First-principles data

compound	space group	case	functional	remark	result
La8AsSe4S3	R-3m	La-site Sr (next to 3 S and 3 Se), 1 in 16	r2SCAN+SOC	-	density of electronic states g(E) within roughly 0.4 eV on either side of the Fermi level 0.490 states/eV per atom
Ge3Si2C	I-4m2	neutral vacant Ge site (next to 4 Si), 54-atom cell	rMS-RPBEl	-	density of electronic states g(E) within roughly 0.4 eV on either side of the Fermi level 0.101 states/eV per atom
Sc3Ir2CoSn3	P-62m	neutral vacant Sc site, 27-atom cell	HSE06 hybrid DFT	-	density of electronic states g(E) within roughly 0.4 eV on either side of the Fermi level 0.358 states/eV per atom; spin polarization P close to the Fermi level 3.29 %; net magnetic moment of the simulation cell (spin only) 3.671 Bohr magnetons; largest local magnetic moment (spin contribution) 1.683 Bohr magnetons
Sn5SiGe6	P1	-	r2SCAN meta-GGA	-	density of electronic states g(E) within roughly 0.4 eV on either side of the Fermi level 0.077 states/eV per atom
Zr5C3Sn2	P-1	-	HISS	-	density of electronic states g(E) within roughly 0.4 eV on either side of the Fermi level 0.240 states/eV per atom
C14 TaCo2	-	Co-site Sn (site 2 of 2), 1 in 24	r2SCAN meta-GGA	-	density of electronic states g(E) within roughly 0.4 eV on either side of the Fermi level 1.149 states/eV per atom; spin polarization P close to the Fermi level -17.96 %; net magnetic moment of the simulation cell (spin only) 40.12 Bohr magnetons; largest local magnetic moment (spin contribution) 1.761 Bohr magnetons
Ta8CrCo15	R-3m	-	r2SCAN meta-GGA	-	density of electronic states g(E) within roughly 0.4 eV on either side of the Fermi level 1.098 states/eV per atom; spin polarization P close to the Fermi level -3.92 %
Cu3Au-type NbIr3	-	Nb-site Sc, 1 in 8	DFT (PBEsol)	-	density of electronic states g(E) within roughly 0.4 eV on either side of the Fermi level 0.496 states/eV per atom
Sc10In3Sb3	P-62m	neutral Sb vacancy, 32-atom cell	rMS-RPBEl	-	density of electronic states g(E) within roughly 0.4 eV on either side of the Fermi level 0.846 states/eV per atom
SrPd2Zn	C2/m	neutral vacant Zn site (site 2 of 2), 36-atom cell	rev-vdW-DF2	-	density of electronic states g(E) within roughly 0.4 eV on either side of the Fermi level 0.354 states/eV per atom
Sn2Ge3C	Cm	neutral vacant Ge site (next to 1 C), 30-atom cell	SOGGA	doubtful: the average over energy may be far from the value at the Fermi level itself, and can even change the other way	density of electronic states g(E) within roughly 0.4 eV on either side of the Fermi level 0.240 states/eV per atom
Mg2Ag3In	Cmmm	neutral C interstitial, 36-atom cell	DFT-LDA	-	density of electronic states g(E) within roughly 0.4 eV on either side of the Fermi level 0.272 states/eV per atom
Mn2Ni5Si	Pbam	Mn-site Mo, 1 in 8	BEEF-vdW	-	density of electronic states g(E) within roughly 0.4 eV on either side of the Fermi level 0.675 states/eV per atom; spin polarization P close to the Fermi level -16.39 %; net magnetic moment of the simulation cell (spin only) 35.28 Bohr magnetons; largest local magnetic moment (spin contribution) 3.503 Bohr magnetons
CaYNi2As2	P-3m1	Ca-site Zr, 1 in 4	EV93	-	density of electronic states g(E) within roughly 0.4 eV on either side of the Fermi level 0.496 states/eV per atom
TiAl2	I41/amd	Ti-site Zr, 1 in 8	DFT-LDA	-	density of electronic states g(E) within roughly 0.4 eV on either side of the Fermi level 0.451 states/eV per atom
In4Ga2N5As	P1	neutral Ga on the In site (site 1 of 4), 24-atom cell	rev-vdW-DF2	-	density of electronic states g(E) within roughly 0.4 eV on either side of the Fermi level 0.081 states/eV per atom
Hf3Ti5N8	R-3m	N-site O (site 3 of 4), 12.5% O	r2SCAN+D3(BJ)	-	density of electronic states g(E) within roughly 0.4 eV on either side of the Fermi level 0.391 states/eV per atom
Ca2MgPd3Sb4	P-4m2	-	SG4	-	density of electronic states g(E) within roughly 0.4 eV on either side of the Fermi level 0.366 states/eV per atom
Sc2GeSe4	R3m	neutral Se vacancy (site 1 of 4), 28-atom cell	rVV10	-	density of electronic states g(E) within roughly 0.4 eV on either side of the Fermi level 0.289 states/eV per atom
Ti2VSe6	C2/m	-	DFT-LDA	-	density of electronic states g(E) within roughly 0.4 eV on either side of the Fermi level 0.603 states/eV per atom; spin polarization P close to the Fermi level 10.40 %; largest local magnetic moment (spin contribution) 0.348 Bohr magnetons
Zr6RuBi2	P31m	Zr-site Nb (14-fold site), 1 in 18	DFT (PBEsol)	-	density of electronic states g(E) within roughly 0.4 eV on either side of the Fermi level 0.896 states/eV per atom
Mg2LaSi2	I4/mmm	-	r2SCAN meta-GGA	-	density of electronic states g(E) within roughly 0.4 eV on either side of the Fermi level 0.413 states/eV per atom
In4Ga	P-1	-	HSE06 hybrid DFT	-	density of electronic states g(E) within roughly 0.4 eV on either side of the Fermi level 0.384 states/eV per atom
Mg3Pt12Au	P4/mmm	Mg-site Li (site 1 of 2), 1 in 6	DFT (PBEsol)	-	density of electronic states g(E) within roughly 0.4 eV on either side of the Fermi level 0.797 states/eV per atom
Hf2ZrIn4	P4/mbm	-	DFT (PBEsol)	-	density of electronic states g(E) within roughly 0.4 eV on either side of the Fermi level 0.692 states/eV per atom; alloy formation enthalpy from the P4/mbm parent compounds Hf3In4 and Zr3In4 14.41 meV/atom
Cs3OsO4	I4/mmm	neutral O vacancy, 32-atom cell	HSE06 hybrid DFT	-	density of electronic states g(E) within roughly 0.4 eV on either side of the Fermi level 0.147 states/eV per atom; spin polarization P close to the Fermi level 68.11 %; net magnetic moment of the simulation cell (spin only) 6 Bohr magnetons; largest local magnetic moment (spin contribution) 0.941 Bohr magnetons
Rb3NiO2	P42/mnm	Rh substituting for Ni, 1 in 4	DFT (PBEsol)	doubtful: two programs disagree under PBEsol	density of electronic states g(E) within roughly 0.4 eV on either side of the Fermi level 0.440 states/eV per atom; spin polarization P close to the Fermi level -98.28 %; net magnetic moment of the simulation cell (spin only) 5 Bohr magnetons; largest local magnetic moment (spin contribution) 1.063 Bohr magnetons
Ba2Ag4Ga3Al	C222	-	HSE12	-	density of electronic states g(E) within roughly 0.4 eV on either side of the Fermi level 0.479 states/eV per atom
SrCaRh2Ge2	P4mm	Ge-site Pb (site 2 of 2), 12.5% Pb	DFT (PBEsol)	-	density of electronic states g(E) within roughly 0.4 eV on either side of the Fermi level 0.589 states/eV per atom
GaAl3N2As2	P3m1	As-site Te (next to 4 Al), 1 in 8	DFT (PBEsol)	-	density of electronic states g(E) within roughly 0.4 eV on either side of the Fermi level 0.131 states/eV per atom
BaSrMg2Si2	P4mm	-	DFT-LDA	-	density of electronic states g(E) within roughly 0.4 eV on either side of the Fermi level 0.172 states/eV per atom
Sr2Ag3Zn	Fmmm	Sr-site Hf (next to 8 Ag and 4 Zn), 1 in 12	r2SCAN meta-GGA	-	density of electronic states g(E) within roughly 0.4 eV on either side of the Fermi level 0.548 states/eV per atom